Computed values

[PBEsol] titanium [P6_3/mmc], vanadium on the titanium site at the prism-plane a-type edge dislocation, dislocation with 1/3⟨11-20⟩ Burgers vector on the (1-100) slip plane, line sense along [0001], supercell length 9.2 Å per defect along the line (remark: the same calculation in r2SCAN missed its lab check in other metals): binding energy to the dislocation (positive = attractive) = 0.38 eV
[r²SCAN] Ge [Fd-3m], P on Ge's site at the Lomer edge dislocation, Burgers vector 1/2⟨110⟩, line along ⟨110⟩, glide plane (001), core structure: 5/7 ring, one defect per 16.1 Å of line (remark: this method missed its lab check in Si; the clean dislocation would itself be charged; the crystal between the cell's cores is strongly sheared): defect–dislocation binding energy for q = +1, positive for attraction = 0.76 eV
[HSE06 on r2SCAN geometries] silicon [Fd-3m], Zn_i at the 90° Shockley partial, Burgers vector 1/6⟨112⟩, line along ⟨110⟩, glide plane (111), core structure: glide set, with the double-period reconstruction, one defect per 15.4 Å of line (remark: the same calculation in r2SCAN missed its lab check): dislocation binding energy with the Fermi level at the middle of the band gap, positive if attractive, defect charge +1 in the bulk and 0 at the dislocation core = 1.12 eV, defect–dislocation binding energy for q = +1, positive for attraction = 0.84 eV, defect–dislocation binding energy for q = 0, positive for attraction = 1.29 eV
[PBEsol] rhodium [Fm-3m], substitutional V on the Rh site at the 1/2⟨110⟩ 60° dislocation, b = 1/2⟨110⟩, line direction ⟨110⟩, slip plane (111), defect spacing of 8.0 Å along the line (remark: the same calculation in r2SCAN missed its lab check in other metals): binding energy to the dislocation (positive = attractive) = 0.15 eV
[r2SCAN on PBEsol geometries] molybdenum [Im-3m], Mo monovacancy at a 90° (edge) 1/2⟨111⟩ dislocation, b = 1/2⟨111⟩, line direction ⟨112⟩, slip plane (110), defect spacing of 7.7 Å along the line (remark: this method missed its lab check in other metals): binding energy to the dislocation (positive = attractive) = 2.14 eV
[PBEsol] tungsten [Im-3m], Cr solute substituting for W at the screw dislocation with Burgers vector 1/2⟨111⟩, b = 1/2⟨111⟩, ξ ∥ ⟨111⟩, defect repeated periodically every 8.2 Å along the line (remark: the same calculation in r2SCAN missed its lab check): binding energy to the dislocation (positive = attractive) = 0.18 eV
[RPBE on PBEsol geometries] palladium [Fm-3m], Pd-site W impurity at the edge dislocation (b = 1/2⟨110⟩), b = 1/2⟨110⟩, line direction ⟨112⟩, slip plane (111), defect spacing of 9.5 Å along the line (remark: the same calculation in r2SCAN missed its lab check; only the best place tried, as it's hardly bound or is repelled): binding energy to the dislocation (positive = attractive) = -0.08 eV
[HSE06 on r2SCAN geometries] gallium arsenide [F-43m], As vacancy at the As-core 90° Shockley partial, Burgers vector 1/6⟨112⟩, line along ⟨110⟩, glide plane (111), core structure: glide set, with the double-period reconstruction, one defect per 16.0 Å of line (remark: the same calculation in r2SCAN missed its lab check in Si; includes the potential of a charged line, which depends on the cell; a neighbour fills the vacancy at the core or in the bulk): dislocation binding energy with the Fermi level at the middle of the band gap, positive if attractive, defect charge +1 in the bulk and -1 at the dislocation core = 2.35 eV, defect–dislocation binding energy for q = -1, positive for attraction = 2.58 eV, defect–dislocation binding energy for q = -3, positive for attraction = 3.16 eV
[r2SCAN on PBEsol geometries] iridium [Fm-3m], Ir-site Ti impurity at the edge dislocation (b = 1/2⟨110⟩), b = 1/2⟨110⟩, line direction ⟨112⟩, slip plane (111), defect spacing of 9.4 Å along the line (remark: this method missed its lab check in other metals): binding energy to the dislocation (positive = attractive) = 0.54 eV
[HSE06 on r2SCAN geometries] silicon carbide [P6_3mc], Sn substituting for Si at the C-core basal-plane 30° Shockley partial, 4H polytype, Burgers vector 1/3⟨1-100⟩, line along ⟨11-20⟩, glide plane (0001), core structure: glide set, with its core atoms paired along the line, one defect per 12.3 Å of line (remark: the same calculation in r2SCAN missed its lab check in Si): defect–dislocation binding energy at EF = EV + 0.46 eV, positive for attraction = 0.78 eV, defect–dislocation binding energy at EF = EV + 2.39 eV, positive for attraction = 1.09 eV
[dielectric-dependent r2SCAN hybrid on r2SCAN geometries] gallium nitride [P6_3mc], Ga-site B at a full basal ⟨a⟩ screw dislocation, Burgers vector 1/3⟨11-20⟩, line along ⟨11-20⟩, core structure: shuffle set, in the middle of a six-membered ring, one defect per 12.7 Å of line (remark: the same calculation in r2SCAN missed its lab check in Si): defect–dislocation binding energy for q = 0, positive for attraction = 1.62 eV
[PBEsol] aluminum [Fm-3m], B interstitial at the 1/2⟨110⟩ edge dislocation, b = 1/2⟨110⟩, line direction ⟨112⟩, slip plane (111), defect spacing of 9.8 Å along the line (remark: the same calculation in r2SCAN missed its lab check): binding energy to the dislocation (positive = attractive) = 0.50 eV
[PBEsol] ruthenium [P6_3/mmc], Pd_Ru at an edge ⟨a⟩ dislocation with a prismatic glide plane, dislocation with 1/3⟨11-20⟩ Burgers vector on the (1-100) slip plane, line sense along [0001], supercell length 8.5 Å per defect along the line (remark: the same calculation in r2SCAN missed its lab check in other metals): binding energy to the dislocation (positive = attractive) = 0.81 eV
[RPBE on PBEsol geometries] copper [Fm-3m], Cu-site Pt impurity at the edge dislocation (b = 1/2⟨110⟩), b = 1/2⟨110⟩, line direction ⟨112⟩, slip plane (111), defect spacing of 8.7 Å along the line (remark: the same calculation in r2SCAN missed its lab check): binding energy to the dislocation (positive = attractive) = 0.08 eV
[r2SCAN on RPBE geometries] cobalt [P6_3/mmc], In at an Co lattice site, (0001)⟨11-20⟩ edge dislocation,, Burgers vector b = 1/3⟨11-20⟩, dislocation line ∥ ⟨1-100⟩, glide plane (0001), defect spacing along the line 8.7 Å (remark: this method missed its lab check in other metals; this method wrongly puts fcc cobalt below hcp): binding energy to the dislocation (positive = attractive) = 0.50 eV
[PBEsol] niobium [Im-3m], Ta solute substituting for Nb at the screw dislocation with Burgers vector 1/2⟨111⟩, b = 1/2⟨111⟩, ξ ∥ ⟨111⟩, defect repeated periodically every 8.5 Å along the line (remark: the same calculation in r2SCAN missed its lab check in other metals; only the best place tried, as it's hardly bound or is repelled): binding energy to the dislocation (positive = attractive) = 0.00 eV